At the PBE0 level, a defect pair of H at an interstitial site and a Ti-for-Ga substitution in monoclinic Ga<sub>2</sub>O<sub>3</sub> shows a binding energy E<sub>b</sub> for Ti<sub>Ga</sub><sup>•</sup> + H<sub>i</sub><sup>•</sup> ⇌ (Ti<sub>Ga</sub>–H<sub>i</sub>)<sup>••</sup> (positive = bound) of -0.36 eV and a binding energy E<sub>b</sub> for Ti<sub>Ga</sub><sup>×</sup> + H<sub>i</sub><sup>•</sup> ⇌ (Ti<sub>Ga</sub>–H<sub>i</sub>)<sup>•</sup> (positive = bound) of 0.03 eV.
At the DFT-HSE06 level, a defect pair of an Al-for-B substitution and an Al-for-B substitution in h-BN (remark: Al_B–Al_B(-1) has rearranged away from the named sites; some electrons of Al_B(-2) may be the host's own) shows a binding energy E<sub>b</sub> for E<sub>F</sub> at the CBM (positive = bound) of 0.05 eV.
At the DFT-HSE06 level, a defect pair of the N vacancy and a Mn-for-Ga substitution in wurtzite GaN (space group P6<sub>3</sub>mc, hexagonal) shows a binding energy E<sub>b</sub> for Mn<sub>Ga</sub><sup>••</sup> + V<sub>N</sub><sup>•</sup> ⇌ (Mn<sub>Ga</sub>–V<sub>N</sub>)<sup>•••</sup> (positive = bound) of 0.20 eV, a binding energy E<sub>b</sub> for Mn<sub>Ga</sub><sup>•</sup> + V<sub>N</sub><sup>•</sup> ⇌ (Mn<sub>Ga</sub>–V<sub>N</sub>)<sup>••</sup> (positive = bound) of 0.26 eV, a binding energy E<sub>b</sub> for Mn<sub>Ga</sub><sup>×</sup> + V<sub>N</sub><sup>•</sup> ⇌ (Mn<sub>Ga</sub>–V<sub>N</sub>)<sup>•</sup> (positive = bound) of 0.49 eV, a binding energy E<sub>b</sub> for Mn<sub>Ga</sub>′ + V<sub>N</sub><sup>•</sup> ⇌ (Mn<sub>Ga</sub>–V<sub>N</sub>)<sup>×</sup> (positive = bound) of 1.26 eV and a binding energy E<sub>b</sub> for Mn<sub>Ga</sub>′ + V<sub>N</sub><sup>×</sup> ⇌ (Mn<sub>Ga</sub>–V<sub>N</sub>)′ (positive = bound) of 1.27 eV.
According to DFT-HSE06, a defect pair of a La-for-Hf substitution and an Al-for-Hf substitution in monoclinic HfZrO<sub>4</sub> (space group Pc, monoclinic) (long-range-ordered alloy) (remark: the host may rearrange around Al_Hf–La_Hf(0)) has a binding energy E<sub>b</sub> for neutral defects (positive = bound) of 1.59 eV.